Q: What does r²SCAN give for AlN (aluminum nitride) [P6₃mc, no. 186] (B4 structure, tensile axis ∥ [21̄1̄0], uniaxial stress state)?
A: The minimum Al–N distance at maximum stress among atoms that are neighbors in the unstrained crystal is 1.9 Å and the longest Al-N distance at maximum stress among pairs that are neighbours in the undeformed lattice is 1.99 Å.